Simulation summary

* V₂TaTiC₄ (P2/c), +1.5% biaxial strain parallel to (100): PBE longest V bond length in the first coordination shell 2.167 Å, strain perpendicular to the (100) plane -0.901 %
* Hf₂TiVO₈ (Cm), -2% biaxial strain parallel to (100): r2SCAN longest V bond length in the first coordination shell 2.174 Å, strain perpendicular to the (100) plane 1.838 %
* Pt2Mo-type VNi2 (Immm), +1.5% uniaxial strain along [100]: PBEsol longest V bond length in the first coordination shell 2.535 Å, mean strain normal to the load axis -0.502 %
* NbVWS8 (Cm), at 2 GPa: r2SCAN+D3(BJ) longest V bond length in the first coordination shell 2.391 Å, ΔV/V -7.088 %
* NaMgVO₄ (Cmcm), +2% uniaxial strain parallel to [001]: PBEsol longest V bond length in the first coordination shell 1.749 Å, mean strain normal to the load axis -0.445 %
* Nb₂VN₃ (Cm), +3% uniaxial strain parallel to [001]: PBE longest V bond length in the first coordination shell 2.240 Å, mean strain normal to the load axis -0.662 %
* HfV₃Si₄ (Pmm2): PBE longest V bond length in the first coordination shell 3.161 Å
* NbV (Cmmm): PBE longest V bond length in the first coordination shell 3.210 Å
* VSnS4 (C2/m), +1.6% uniaxial strain along [001]: PBE+D3(BJ) longest V bond length in the first coordination shell 2.397 Å, mean strain normal to the load axis -0.601 %
* Ti₃Nb₂VN₆ (Amm2), -1.5% biaxial strain parallel to (001): r2SCAN longest V bond length in the first coordination shell 2.090 Å, strain perpendicular to the (001) plane 0.863 %
* TiVO4 (Cmmm), +0.5% uniaxial strain along [001]: PBEsol longest V bond length in the first coordination shell 1.932 Å, mean strain normal to the load axis -0.160 %
* TaVO₅ (Pm), pressurized to 15 GPa: PBE longest V bond length in the first coordination shell 1.684 Å, ΔV/V -14.27 %
* HfTiV₂O₈ (P2), -0.8% biaxial strain parallel to (001): PBE longest V bond length in the first coordination shell 2.002 Å, strain perpendicular to the (001) plane 1.043 %
* Y2GaVO7 (Cm), -2.25% uniaxial strain along [010]: PBEsol longest V bond length in the first coordination shell 1.741 Å, mean strain normal to the load axis 0.807 %
* TiVGe₄ (F222): r2SCAN longest V bond length in the first coordination shell 2.842 Å
* VCr₃B₃C (Amm2): PBEsol longest V bond length in the first coordination shell 2.277 Å